Calculations on HgSnAsSb (R3m) with DFT (PBEsol) yield a wavenumber of the lowest-lying optical phonon at the Brillouin zone centre (negative if imaginary) of 31.15 cm-1.

With HSE06+D3(BJ), we obtain for CdI2-type S2Si (+0.75% uniaxial strain parallel to [11-20]) a wavenumber of the lowest-lying optical phonon at the Brillouin zone centre (negative if imaginary) of 249.7 cm-1.

Calculations on CrSn4 (#229) with DFT (PBEsol) yield a wavenumber of the lowest-lying optical phonon at the Brillouin zone centre (negative if imaginary) of -26.36 cm-1.

With DFT (PBEsol), we obtain for Sr3PdAl3Ge2 (P-62m) a wavenumber of the lowest-lying optical phonon at the Brillouin zone centre (negative if imaginary) of 84.74 cm-1, a basal-plane ρ_e-ph at 300 K of 44.72 μΩ cm, a c-axis electron-phonon resistivity at 300 K of 132.8 μΩ cm, a λ_ep of 0.395 and an electronic mean free path ℓ at 300 K of 6.057 nm.

Calculations on ScZn2BiO6 (R3) with r2SCAN meta-GGA yield a wavenumber of the lowest-lying optical phonon at the Brillouin zone centre (negative if imaginary) of 101.4 cm-1, an average ε_∞ of 5.040 and a directionally averaged long-wavelength refractive index of 2.245.

With r²SCAN+D3(BJ), we obtain for CsRbLa2O4 (P-6m2) a wavenumber of the lowest-lying optical phonon at the Brillouin zone centre (negative if imaginary) of 36.74 cm-1, an average ε_∞ of 3.714, a directionally averaged long-wavelength refractive index of 1.927 and an optical birefringence (extraordinary minus ordinary) of -0.115.

Calculations on H6LiNa2Rh (#164) (-1.6% (0001) biaxial strain) with DFT (PBEsol) yield a wavenumber of the lowest-lying optical phonon at the Brillouin zone centre (negative if imaginary) of 136.1 cm-1.

With DFT (PBEsol), we obtain for AsC2SnZr4 (#187) a wavenumber of the lowest-lying optical phonon at the Brillouin zone centre (negative if imaginary) of 76.00 cm-1, a basal-plane ρ_e-ph at 300 K of 15.65 μΩ cm, a c-axis electron-phonon resistivity at 300 K of 56.51 μΩ cm, a λ_ep of 0.193 and an electronic mean free path ℓ at 300 K of 13.51 nm.

With GFN1-xTB (tight binding), we obtain for Al4As3N (#25) a wavenumber of the lowest-lying optical phonon at the Brillouin zone centre (negative if imaginary) of 44.30 cm-1.

With DFT (PBEsol), we obtain for Ca3SSe2 (#164) (external pressure of 1 GPa) a wavenumber of the lowest-lying optical phonon at the Brillouin zone centre (negative if imaginary) of 102.3 cm-1, a mean κ_lat (T = 300 K) of 9.258 W/m·K, an in-plane (⊥ c) lattice thermal conductivity at 300 K of 9.592 W/m·K, a phonon thermal conductivity along the c-axis at 300 K of 8.591 W/m·K and an isotropic average of the lattice thermal conductivity tensor at 300 K in the absence of isotopic disorder of 9.763 W/m·K.

Calculations on C3SiTiV (#156) (external pressure of 3 GPa) with r2SCAN meta-GGA yield a wavenumber of the lowest-lying optical phonon at the Brillouin zone centre (negative if imaginary) of 105.2 cm-1.

With HSE06 hybrid DFT, we obtain for AlCo3Ti2 (#166) a wavenumber of the lowest-lying optical phonon at the Brillouin zone centre (negative if imaginary) of 29.81 cm-1.

With DFT-LDA, we obtain for AgCdCuSe4Si (#82) a wavenumber of the lowest-lying optical phonon at the Brillouin zone centre (negative if imaginary) of 35.33 cm-1.

Calculations on AlGeSc (#189) with DFT (PBEsol) yield a wavenumber of the lowest-lying optical phonon at the Brillouin zone centre (negative if imaginary) of 101.8 cm-1, a basal-plane ρ_e-ph at 300 K of 110.6 μΩ cm, a c-axis electron-phonon resistivity at 300 K of 64.39 μΩ cm, a λ_ep of 0.470 and an electronic mean free path ℓ at 300 K of 3.939 nm.

With r2SCAN meta-GGA, we obtain for MoN2 (#187) (-2% (0001) biaxial strain) a wavenumber of the lowest-lying optical phonon at the Brillouin zone centre (negative if imaginary) of 590.1 cm-1, a mean κ_lat (T = 300 K) of 185.7 W/m·K, an in-plane (⊥ c) lattice thermal conductivity at 300 K of 169.2 W/m·K, a phonon thermal conductivity along the c-axis at 300 K of 218.5 W/m·K and an isotropic average of the lattice thermal conductivity tensor at 300 K in the absence of isotopic disorder of 261.7 W/m·K.

Calculations on MoS6SnW (#8) (-1% uniaxial strain parallel to [010]) with rVV10 yield a wavenumber of the lowest-lying optical phonon at the Brillouin zone centre (negative if imaginary) of 38.07 cm-1.

With rVV10, we obtain for BrI3Sn (#4) (external pressure of 2 GPa) a wavenumber of the lowest-lying optical phonon at the Brillouin zone centre (negative if imaginary) of 13.08 cm-1.

With DFT (PBEsol), we obtain for BiCa3H3Sb2Zn3 (#146) a wavenumber of the lowest-lying optical phonon at the Brillouin zone centre (negative if imaginary) of 59.44 cm-1, an average ε_∞ of 13.41 and a directionally averaged long-wavelength refractive index of 3.662.

With r2SCAN meta-GGA, we obtain for NaO4PV (#82) (remark: doubtful: the run may have ended in a false, metastable or unconverged electronic or spin state) a wavenumber of the lowest-lying optical phonon at the Brillouin zone centre (negative if imaginary) of -1210 cm-1.

Calculations on Al4Cu3Pt (#123) with SOGGA yield a wavenumber of the lowest-lying optical phonon at the Brillouin zone centre (negative if imaginary) of 77.62 cm-1.

Calculations on Al2Co3W (#123) with HSE06 hybrid DFT yield a wavenumber of the lowest-lying optical phonon at the Brillouin zone centre (negative if imaginary) of 122.1 cm-1.

Calculations on Al2BaO4 (#5) (-3.6% uniaxial strain parallel to [001]) with DFT (PBEsol) yield a wavenumber of the lowest-lying optical phonon at the Brillouin zone centre (negative if imaginary) of 68.52 cm-1, an average ε_∞ of 3.086 and a directionally averaged long-wavelength refractive index of 1.757. Experimentally, unstrained Al2BaO4 (P63) has a refractive index of 1.683 (at 589 nm).

Calculations on CrIr3 (#221) (+1% uniaxial strain parallel to [111]) with DFT (PBEsol) yield a wavenumber of the lowest-lying optical phonon at the Brillouin zone centre (negative if imaginary) of 122.0 cm-1.

With r2SCAN meta-GGA, we obtain for NbCuNi6 (Cmmm) (at 4 GPa) a wavenumber of the lowest-lying optical phonon at the Brillouin zone centre (negative if imaginary) of 92.07 cm-1.

With r²SCAN+D3(BJ), we obtain for Al2Cd2Se5 (#164) (lattice fixed to that of Mg2Al2Se5) a wavenumber of the lowest-lying optical phonon at the Brillouin zone centre (negative if imaginary) of 34.83 cm-1.

Calculations on Ag2O2Sr (#164) with SevenNet-0 (machine-learned potential) yield a wavenumber of the lowest-lying optical phonon at the Brillouin zone centre (negative if imaginary) of 66.51 cm-1.

Calculations on CNTa4 (#12) with DFT (PBEsol) yield a wavenumber of the lowest-lying optical phonon at the Brillouin zone centre (negative if imaginary) of 114.6 cm-1, a λ_ep of 0.406 and an electronic mean free path ℓ at 300 K of 7.816 nm.

Calculations on Ga2Al3PSb4 (R3m) with r2SCAN meta-GGA yield a wavenumber of the lowest-lying optical phonon at the Brillouin zone centre (negative if imaginary) of 39.20 cm-1.

Calculations on S2Te3Zn5 (#160) with PET-OMat-S (machine-learned potential) yield a wavenumber of the lowest-lying optical phonon at the Brillouin zone centre (negative if imaginary) of 29.91 cm-1.

With r2SCAN meta-GGA, we obtain for CuAg3Si2Se6 (P1) (at 0.5 GPa) a wavenumber of the lowest-lying optical phonon at the Brillouin zone centre (negative if imaginary) of 24.81 cm-1.

With rVV10, we obtain for NbSe8Ta3 (#166) a wavenumber of the lowest-lying optical phonon at the Brillouin zone centre (negative if imaginary) of 74.88 cm-1.

With PET-OMat-S (machine-learned potential), we obtain for Pd2AgAl (P4/mmm) a wavenumber of the lowest-lying optical phonon at the Brillouin zone centre (negative if imaginary) of 95.87 cm-1.